Q: What does EAM (force field) give for CoNi5Cu4 (space group P4/mmm) (-0.8% uniaxial strain along [100])?
A: The energy relative to the unstrained cell is 0.483 meV/atom and the uniaxial stress, positive in tension is -1.741 GPa.

Q: What does GGA-PBEsol give for YCrO3 (space group Pnma) (-0.8% uniaxial strain along [100]) (remark: not the ground state)?
A: The hole mass (harmonic mean over directions) is 2.125 m_e, the largest spin moment on one atom is 2.726 μB, the energy relative to the unstrained cell is 0.516 meV/atom and the uniaxial stress, positive in tension is -1.775 GPa.
Experimentally, unstrained YCrO3 (Pnma) has an ordered moment of 2.96 μB (for Cr, 4.2 K).

Q: What does vdW-DF3-opt2 give for MgCd$_2$HgS$_4$ (space group I$\bar{4}$2m) (uniaxially strained by -0.8% along [100])?
A: The volume is 25 Å³/atom.

Q: What does GGA-PBEsol give for TiAlTa$_2$O$_8$ (space group I$\bar{4}$) (at the lattice parameters of YAlTa$_2$O$_8$)?
A: The largest spin moment on one atom is 0.642 μB.